DFT results

crystal, symmetry, system, functional, remark, result
reaction Mo((CH3)3CN)2N* → Mo((CH3)3CN)2* + N* on Mo/N-terminated β-Mo2N(001), -, -, RPBE//rev-vdW-DF2, the program warned about an electronic state, forward activation barrier from the adsorbed reactant 0.49 eV
V, No. 229, "O–vacancy complex, equilibrated vacancies, P_O2 = 1 bar, provided no compound phase forms", r2SCAN+rVV10 on rescaled r2SCAN geometries, "not checked against measurements; run without spin, though r2SCAN would give the crystal moments; beyond the dilute limit, so only a formal value", log10 of the oxygen solubility (atoms per host atom) at 100 °C 30.9; log10 of the oxygen solubility (atoms per host atom) at 400 °C 15.4; log10 of the oxygen solubility (atoms per host atom) at 800 °C 8.2
aqueous-phase scission of the gallium–arsenic bond in Ga(OH)2(H2O)-AsH2 (a molecular model for GaAs) by H3PO4, -, "2 additional explicit waters, etchant concentration 1 mol/L, via initial coordination of the entering group to the metal", ωB97M-V/SMD//B3LYP-D4, "this method missed its lab check; in ωB97M-V/SMD it lies below a neighboring minimum, so is no barrier from that side; includes the metal's uptake of water; the metal may hold too few waters", free energy at 25 °C of the third activated complex (cleavage of the Ga-As bond) with the separated reactants taken as zero -10.9 kJ mol⁻¹
PdP2 (palladium phosphide), No. 15, -, r2SCAN+rVV10//rev-vdW-DF2, not checked against measurements; counts from a falsely ferromagnetic state of an element, enthalpy of formation at 298 K from solid Pd and black phosphorus (harmonic approximation) -0.492 eV atom⁻¹
face-centered cubic Ir, -, substitutional Ga, RPBE, the same calculation in PBEsol missed its lab check, relaxation volume 0.3 Å³; slope of the defect formation energy versus biaxial strain in the (111) plane (tensile positive) -8 meV/%; strain derivative of the defect formation energy under uniaxial tension along [100] -2 meV/%
amorphous In-Ga-Zn-O (In:Ga:Zn = 10:1:1), -, "O atom (bonded to 4 In; 3.72 Å from the defect) at an O vacancy (charge 0; the missing O was bonded to 3 In; nearest metals In at 1.8 Å, In at 2.3 Å, In at 2.3 Å, In at 3.1 Å and In at 3.6 Å)", LAK on r2SCAN geometries, "such values missed their lab check; a learned potential made the glass; it may ionize in a larger cell; the sign means little, as η is near 1", ¹⁷O C_Q 2.32 MHz
a-HfO2 functionalized with OH at 6.7 groups/nm², -, "C atom (bonded to 3 F and C; C-F 1.33 to 1.38 Å, C-C 1.51 Å) of intact adsorbed hexafluoroacetylacetone (enol), θ = 0.84 nm⁻²", PBEsol ΔSCF on r2SCAN+rVV10 geometries, "its lab check passed, but had no case like this; one small patch, and a learned potential made the glass; at best metastable, as a reacted form is lower; a bond of the surface opens; less sure, as electrons probably drifted into a level that the hole pulls down", "C 1s core-level binding energy (CLBE, from the surface's pre-adsorption vacuum level, aligned to one measured peak) 297.22 eV"
cluster of 3 Cu atoms on freestanding single-layer MoS2 with one S vacancy per 16 top-layer S sites, -, before reaction with the surface, PBEsol, the same calculation in r2SCAN+rVV10 missed its lab check, energy of the heaped or upright form less the flat-lying form 0.22 eV
gas-phase ion-pair formation e⁻ + InMe2(NH2) → InMe2⁺ + NH2⁻ + e⁻, -, -, CCSD(T)//ωB97X-D3(BJ), not checked against measurements, reaction threshold energy from thermochemistry at 0 K 8.44 eV
"silicon (001) (clean, 2x1 reconstruction)", -, "band of the Si-Si stretch of SiH2 bonded to C and Si (mixed with the motion of the slab's own bonds; one mode per cell) at the reacting site after the step SiH3CH3(g) → SiH2CH3* + H* (at the two atoms of one dimer (bare Si and bare Si)), 2.4 nm² per periodic cell", r2SCAN+rVV10, the product may have lower forms, band position (harmonic approximation) 464 cm^-1
Nb2B3 (niobium boride), No. 63, "(001) single crystal, in-plane transport perpendicular to [100], fully diffuse surface scattering (p = 0)", r2SCAN + a Boltzmann size-effect model, not checked against measurements; its bulk resistivity comes from a calculation that missed its lab check, "film resistivity ρ at t = 5 nm, T = 295 K 31.1 uOhm cm; film resistivity ρ at t = 10 nm, T = 295 K 24.0 uOhm cm; film resistivity ρ at t = 20 nm, T = 295 K 20.2 uOhm cm"
AlAs (aluminum arsenide), No. 216, "bismuth on an arsenic site at an antiphase domain boundary lying on (110), laterally displaced from the ideal structure, net charge 0 e (e > 0)", PBEsol on r2SCAN geometries, not checked against measurements; the reference site may not be converged, "E_seg at the site nearest the fault plane, negative for binding -0.403 eV"
BH2OC(CH3)(CHC(CH3)(O)) adsorbed on Rh(111), -, -, r2SCAN+rVV10//rev-vdW-DF2, "the same calculation in rev-vdW-DF2 missed its lab check on binding energies; some starts fell apart, so it may be short-lived; the slab's lower magnetic state isn't used", harmonic Gibbs free energy of adsorption at 10 Pa and 200 °C -1.13 eV; harmonic Gibbs free energy of adsorption at 10 Pa and 300 °C -0.83 eV; harmonic Gibbs free energy of adsorption at 10 Pa and 400 °C -0.53 eV
gas-phase dissociative ionization e⁻ + BCl2(NEt2) → BCl2⁺ + NEt2 + 2 e⁻, -, -, r2SCAN-D4//ωB97X-D3(BJ), not checked against measurements, reaction threshold energy from thermochemistry at 0 K 12.42 eV
gas-phase dissociative ionization e⁻ + ZrMeCl2 → ZrCl2⁺ + CH3 + 2 e⁻, -, -, PBE0-D3(BJ)//ωB97X-D3(BJ), not checked against measurements, reaction threshold energy from thermochemistry at 0 K 10.31 eV
amorphous Al2O3 with 7.2 OH per nm², -, "reaction O-[C4H12NSi]* + Mo(NtBu)2(NMe2)2 → O-Mo(NtBu)2(NMe2)* + [C4H12NSi]NMe2 (Mo(NtBu)2(NMe2)2 = bis(tert-butylimido)bis(dimethylamido)molybdenum) at a full inhibitor layer of bis(dimethylamino)dimethylsilane (bound by SiMe2(NMe2)2 + H* → SiC4H12N* + C2H7N; 1.8 per nm²), 1.11 nm² cell", r2SCAN+rVV10, an unconfirmed saddle; one patch of a glass that a learned potential made; the slab has a lower form, reacting Si-N distance at the transition state 1.83 Å; reacting Mo-O distance at the transition state 2.12 Å; reacting Si-O distance at the transition state 2.26 Å; reacting Mo-N distance at the transition state 2.30 Å
a bilayer of H-WSTe (S-W-Te from the bottom) on MoSe2 sliding from AbA BcB to AbA CaC stacking, -, "sites lettered from the bottom, anions in capitals, strained to a common lattice", optB86b-vdW, not checked against measurements; sensitive to the choice of valence shells, interlayer binding energy (in AbA BcB stacking) 25.46 meV/Å²; sliding barrier (out of AbA BcB stacking) 20.78 meV per unit cell; sliding barrier per area (out of AbA BcB stacking) 2.181 meV/Å²; barrier height ΔE for sliding out of the AbA CaC registry 14.06 meV per unit cell; peak interlayer shear stress (out of AbA BcB stacking) 552 MPa
amorphous SiO2 with 4.1 OH per 100 Å² of surface, -, "reaction O-H* + Mo(PhEt)2 → O-Mo(PhEt)(PhEt·H)* (Mo(PhEt)2 = bis(ethylbenzene)molybdenum), in-plane cell area 1.45 nm²", HSE06-D3(BJ)//r2SCAN+rVV10, "r2SCAN+rVV10 missed its lab check on barriers; a lower path may exist; an approximate top, which may be no true saddle; one patch of a glass that a learned potential made; the slab has a lower form", activation barrier relative to the adsorbed state 1.23 eV; E_TS relative to the separated reactants -0.09 eV
dissociation of RuS2 into RuS and S in the gas phase, -, -, PBE0-D3(BJ)//ωB97X-D3(BJ), not checked against measurements; a ground state's spin is unsure, bond cleavage energy at 0 K 3.54 eV
gaseous W((CH3)3CN)2(N(CH3)2)2, -, -, PBE0-D3(BJ), -, dipole moment μ 0.39 D; energy of the highest occupied molecular orbital (HOMO) -5.62 eV; calculated HOMO–LUMO separation 5.32 eV; zero-point vibrational energy 1094.7 kJ mol⁻¹; standard entropy S° at 298 K 689 J/(mol K)
isolated Se⁰–Pd⁰ atom pair, -, "different orbitals for different spins, lowest state found", scalar-relativistic PBE0, the basis may hold a barely bound electron too tightly; unlike r2SCAN's, difference between the numbers of majority- and minority-spin electrons at 0.35 Å 2
amorphous form of InGaZnO4, -, "O atom (bonded to 1 In, 2 Ga and 1 Zn; 3.18 Å from the defect) at an O vacancy holding one H (charge -1; as H on metal; the missing O was bonded to 2 In and 1 Zn; nearest metals In at 2.0 Å, In at 2.1 Å, Zn at 2.4 Å, Ga at 2.8 Å and Ga at 2.9 Å)", r2SCAN, "such values missed their lab check; a learned potential made the glass; metals trap two of the electrons, and in HSE06 such forms are almost never as stable as charge +1", ¹⁷O C_Q -2.78 MHz; EFG asymmetry parameter η 0.70
clean Ru(0001) surface, -, "Cl atom (in CH3Cl2Si; bonded to Si, and to Ru of the surface; one of 2 alike) of reacted SiMeCl3 (split into CH3Cl2Si (on Ru) and Cl (on Ru)), θ = 0.99 nm⁻²", PBEsol ΔSCF on r2SCAN+rVV10 geometries, not checked against measurements; other products may be lower, "core-level Cl 2p3/2 binding-energy shift (relative to Cl bonded to Si in gaseous SiMeCl3, after adding the adsorbate-free surface's work function) -1.98 eV"
oxygen vacancy (V_O) in amorphous indium gallium zinc oxide with In:Ga:Zn = 5:1:3, -, mean over O[1In+2Ga] environments, r2SCAN, a learned potential made the glass; not checked against measurements, relative site energy versus the average O site (q = +2) 0.54 eV